Q: What does DFT-r2SCAN give for GaNiMg (space group I4mm) (remark: without LO-TO splitting)?
A: The top zone-centre optical mode is 307 1/cm.

Q: What does DFT-PBEsol give for AlHf$_5$ (space group P$\bar{6}$2m)?
A: The lowest optical-branch frequency at the BZ center (negative for an imaginary mode) is 82.59 1/cm.

Task: estimate the DFT-PBEsol result for FeAu2In2 (space group P-3m1).
Answer: atomic volume 19.5 A^3/atom

Task: estimate the PET-OMAD-S (machine-learned potential) result for PtV$_3$B$_4$ (space group Pmmm) (remark: without LO-TO splitting).
Answer: top zone-centre optical mode 893 1/cm

Q: What does DFT-r2SCAN give for RbKZnTe (space group F-43m)?
A: The E$_f$ is -0.63 eV per atom.

Q: What does v2-sregTM give for C$_{32}$H$_{30}$O$_8$S$_2$ (space group P$\bar{1}$) (at 1.5 GPa) (remark: doubtful)?
A: The electron effective mass m* is 3.71 m_0.

Task: estimate the OFR2 result for SnCuAu$_2$Te$_4$ (space group I$\bar{4}$2m).
Answer: atomic volume 29.6 A^3/atom

Q: What does DFT-HSE06 give for CrCs$_2$ClBr$_5$ (space group I4mm) (antiferromagnetic order between adjacent (101) planes)?
A: The maximum spin magnetic moment on a single atom is 3.003 μB.

Task: estimate the DFT-HSE06 result for CrW3C2N2 (space group P3m1).
Answer: E$_f$ 0.00 eV per atom

Task: estimate the DFT-r2SCAN result for Ge$_2$SnTiO$_6$ (space group Fm$\bar{3}$m) (remark: doubtful).
Answer: hole conductivity effective mass (directional harmonic mean) 1.385 m_0

Q: What does DFT-r2SCAN give for AlFeRu$_2$ (space group Fm$\bar{3}$m) (remark: not the ground state)?
A: The lowest optical-branch frequency at the BZ center (negative for an imaginary mode) is 207.7 1/cm.

Q: What does DFT-HSE06 give for ZnO$_2$ (space group Pa$\bar{3}$)?
A: The strong-absorption onset (α = 10 μm⁻¹) is 4.788 eV, the reflectance at 589 nm is 8.919 %, the n at 589 nm is 1.852, the optical constant k at λ = 589 nm is 0.000, the n at 193 nm is 2.015 and the optical constant k at λ = 193 nm is 0.242.

Task: estimate the DFT (LDA) result for CsTmTe$_2$ (space group R$\bar{3}$m).
Answer: net magnetic moment μ 0.43 μB per atom

Task: estimate the DFT-HSE06 result for VGaMn$_3$Se$_8$ (space group R3m) (remark: doubtful).
Answer: net magnetic moment μ 0.54 μB per atom

Q: What does DFT-PBEsol give for Hg$_6$SSe$_2$Te$_3$ (space group Pmm2)?
A: The atomic volume is 31.0 A^3/atom.

Q: What does MACE-MPA-0 (machine-learned potential) give for YBa$_5$C$_6$ (space group C2/m)?
A: The E$_f$ is 1.11 eV per atom.

Q: What does r2SCAN+SOC give for pyrite-type SnO$_2$?
A: The calculated band-gap energy is 1.56 eV.
Experimentally, SnO2 (rutile, P42/mnm) has a band gap of 3.7 eV (0 K).

Task: estimate the DFT-PBEsol result for NiLiO$_6$I (space group P312).
Answer: compression modulus 73 GPa

Q: What does DFT (LDA) give for In$_5$IrHf (space group P4/mmm)?
A: The DOS within ~0.2 eV of E$_F$ is 0.454 states/eV per atom.

Task: estimate the DFT-r2SCAN result for Zr$_2$SrBaO$_6$ (space group Imm2) (-2% strain applied along the [100] axis) (remark: doubtful).
Answer: hole conductivity effective mass (directional harmonic mean) 2.335 m_0

Task: estimate the PBEsol+DMFT result for Pt$_6$CrZr (space group P4/mmm).
Answer: largest screened d-shell local moment in the paramagnetic phase 3.790 μB and max. instantaneous d moment 3.971 μB

Task: estimate the DFT-PBEsol result for Ni$_2$Pt$_5$Co$_2$Pd (space group P2/m) (-2% strain applied along the [100] axis).
Answer: DOS within ~0.2 eV of E$_F$ 1.187 states/eV per atom, spin polarisation of the electronic states near the Fermi level -44.20 %, maximum spin magnetic moment on a single atom 1.918 μB, strain energy 5.392 meV per atom and applied uniaxial stress (σ > 0 for tension) -6.275 GPa

Task: estimate the r2SCAN+rVV10+SOC result for AgC$_5$N$_6$H$_3$ (space group P2$_1$/c) (+2.4% strain applied along the [001] axis).
Answer: calculated direct band gap 1.901 eV

Q: What does SevenNet-0 (machine-learned potential) give for InAl5NAs5 (space group P3m1)?
A: The atomic volume is 22.2 A^3/atom.